[DFT (PBEsol)] C2SiTa (P3m1), nitrogen-for-carbon substitution (next to 4 Ta), 1 in 16: substitution energy = -1.98 eV
[DFT (r2SCAN)] CCaFKO3 (P-6m2), rubidium-for-potassium substitution, 1 in 4: substitution energy = 0.14 eV
[DFT (PBEsol)] O4SbSc (I-4), cadmium-for-scandium substitution, 1 in 8: substitution energy = 8.47 eV
[DFT (PBE)] CaF2-type CoSi2, platinum-for-cobalt substitution, 1 in 8: substitution energy = 0.11 eV
[DFT (PBE)] GePb (P3m1), bismuth-for-lead substitution (site 1 of 3), 1 in 12 (remark: doubtful: it includes the strain energy of another functional's geometry): substitution energy = 0.28 eV
[PBE+D3(BJ)] ZnSnO3 (R3c), Sb substituting for Zn, 1 in 8 (remark: doubtful: it includes the strain energy of another functional's geometry): substitution energy = 2.48 eV
[DFT (PBE)] AuBe5-type HfNi5, platinum-for-nickel substitution (6-fold site), 1 in 20: substitution energy = -0.35 eV
[DFT (PBE)] Se4SnTi (P-3m1), niobium-for-titanium substitution, under +1% of biaxial strain in the (0001) plane, 1 in 4 (remark: doubtful: it includes the strain energy of another functional's geometry): substitution energy = 0.98 eV
[DFT (r2SCAN)] LaO8TaTi2 (I-4m2), antimony-for-titanium substitution (site 1 of 2), 1 in 6 (remark: doubtful: it includes the strain energy of another functional's geometry): substitution energy = 7.47 eV
[DFT (r2SCAN)] ordered GaAs0.5Sb0.5 (R3m), tin-for-antimony substitution (site 2 of 2), 1 in 8 (remark: doubtful): substitution energy = 0.70 eV
[MACE-MPA-0 (machine-learned potential)] ZrTiTe4 (P2/m), Al substituting for Ti, 1 in 4 (remark: doubtful: it includes the strain energy of another functional's geometry): substitution energy = 1.60 eV
[DFT (PBE)] Ge (Ia-3), Si substituting for Ge, 1 in 32: substitution energy = 0.26 eV
[DFT (LDA)] NiPS (P2_13), bromine-for-sulfur substitution, 1 in 8 (remark: doubtful: it includes the strain energy of another functional's geometry): substitution energy = 1.38 eV
[PET-OMAD-S (machine-learned potential)] NbSi2 (P3_112), tantalum-for-niobium substitution, 1 in 9: substitution energy = 0.23 eV
[DFT (PBE)] CLi (Immm), boron-for-carbon substitution, under -1.5% of biaxial strain in the (100) plane, 1 in 16: substitution energy = 2.60 eV
[SevenNet-0 (machine-learned potential)] ordered In0.5Ga0.5S (P-6m2), zinc-for-gallium substitution, 1 in 8 (remark: doubtful: it includes the strain energy of another functional's geometry): substitution energy = 0.50 eV
[rev-vdW-DF2] Bi2Pb2Te5 (P-3m1), indium-for-lead substitution, 1 in 8: substitution energy = 0.24 eV
[SevenNet-0 (machine-learned potential)] TaMoS2Se2 (P3m1), As substituting for S (next to 3 Ta), 1 in 8 (remark: doubtful: it includes the strain energy of another functional's geometry): substitution energy = 1.30 eV
[PET-OMat-S (machine-learned potential)] ordered Zr0.5Ti0.5Si2 (F222), tantalum-for-zirconium substitution, 1 in 6: substitution energy = 0.01 eV
[MACE-MPA-0 (machine-learned potential)] GeSi3C (P1), B substituting for C (next to 3 Ge and 1 Si), 1 in 6: substitution energy = -0.44 eV
[PBE+D3(BJ)] ordered W0.5Mo0.5SSe (P3m1), chlorine-for-selenium substitution (next to 3 Mo), 1 in 8: substitution energy = 0.78 eV
[DFT (PBEsol)] ordered PtGe0.25Si0.75 (Pm), gallium-for-silicon substitution (site 2 of 3), 1 in 12: substitution energy = -0.30 eV
[TPSS] GeSi3C3Sn (P3m1), Pb substituting for Ge, 1 in 4 (remark: doubtful: it includes the strain energy of another functional's geometry): substitution energy = 1.21 eV
[WC] tetragonal O3SrTi (I4/mcm), tantalum-for-titanium substitution, 1 in 8: substitution energy = 0.66 eV